a-HfO2 between two TiN(001) contacts (5.2 extra O/nm²), O atom (bonded to 4 Hf at 2.03 to 2.54 Å; 0.2 Å from the defect's centre; 4.2 Å into the amorphous HfO2 from the electrode's outer plane) at an O vacancy (4.2 Å into the amorphous HfO2 from the electrode's outer plane) in a stack
functional: LAK ΔSCF on r2SCAN geometries
remark: atoms' shifts narrowly missed their lab check; one small model of the interface; the stack has a lower, rebuilt form; includes a wider rearrangement of the stack; atoms move off their sites; the defect has rebonded away from its first site; the oxide's binding energies are probably too high
O 1s BE (vs. EF, calibrated to one measured line): 530.38 eV

c-BN, H_i center, charge state +1, free-carrier scattering neglected, defect concentration 1 × 10²⁰ cm⁻³
functional: r2SCAN + T-matrix and Boltzmann transport
remark: this method missed its lab check on dopants that give free carriers; the defect's scattering is probably a little low; rough, as an atom is too loosely held to be harmonic
lattice thermal conductivity (T = 300 K, boundary mean free path Λb = 20 nm): 59.5 W/(m·K)
lattice thermal conductivity (T = 300 K, boundary mean free path Λb = 100 nm): 153 W/(m·K)
lattice thermal conductivity (T = 300 K, boundary mean free path Λb = 1000 nm): 285 W/(m·K)

an N dangling bond (backed by three Ga) near the interface of SiO2 on the polar faces of Al0.25Ga0.75N, 0.9 Å into the Al0.25Ga0.75N from interface 2, the N face, (000-1), of Al0.25Ga0.75N against SiO2, total charge 0, reaction: N• + H2 → N-H + H
functional: r2SCAN+rVV10 + transition-state theory with a kT/h prefactor
remark: one path at one site in one model; a route with other bond changes is lower; a higher saddle may be missing; not checked against measurements
log₁₀ of the forward reaction rate (s⁻¹) including zero-point energy at 125 °C: -2.0
log₁₀ of the forward reaction rate (s⁻¹) including zero-point energy at 400 °C: 4.3
common logarithm of the zero-point-corrected back-reaction rate in s⁻¹ at 125 °C: -6.1
common logarithm of the zero-point-corrected back-reaction rate in s⁻¹ at 400 °C: 1.9

α-quartz SiO2 (P3_221), Fe_i center, overall spin moment 3 μB when the defect charge is -1, 2 μB when it is -2, metastable arrangement when it is -1
functional: HISS
remark: such values missed their lab check
E_opt (vertical), electron photoionization to the conduction band from charge -2: 2.92 eV
vertical optical emission energy, defect to valence band, charge -2 before capture: 6.06 eV

Cu2O(100) with 5.6 bridging OH per nm² (a model of copper's native oxide), reaction O-H* + HfCl4 → O-HfCl3* + HCl at a full inhibitor layer of (dimethylamino)trimethylsilane (bound by SiMe3(NMe2) + H* → SiC3H9* + C2H7N; 2.8 per nm²), less one molecule per cell,, 1.43 nm² cell, gas at 10 Pa
functional: transition-state theory on optB88-vdW//r2SCAN+rVV10
remark: not checked against measurements; with estimated vibrations
log10 of the site-normalized net reaction rate in s⁻¹ at 150 °C, with competing channels neglected: 0.0
log10 of the site-normalized net reaction rate in s⁻¹ at 250 °C, with competing channels neglected: 2.4
log10 of the site-normalized net reaction rate in s⁻¹ at 350 °C, with competing channels neglected: 3.0

the gas-phase dissociative ionization e⁻ + Mg(CF3)2 → Mg(CF3)⁺ + CF3 + 2 e⁻
functional: B2GP-PLYP-D3(BJ)//ωB97X-D3(BJ)
remark: not checked against measurements
Eth (thermochemical, 0 K): 10.24 eV

amorphous Ta50Si20N30 with one added La atom, relaxed from the largest voids, site-averaged
functional: PBEsol on r2SCAN geometries
remark: not checked against measurements; a learned potential made the glass
E_sol vs. bulk La: 0.51 eV

PF3* adlayer on β-Mo2N(001) (Mo/N termination), supercell area of 1.08 nm²
functional: RPBE//rev-vdW-DF2
remark: not checked against measurements; a forced packing, past saturation
E_ads per adsorbate at 6.5 nm⁻² (average, negative = bound): 0.15 eV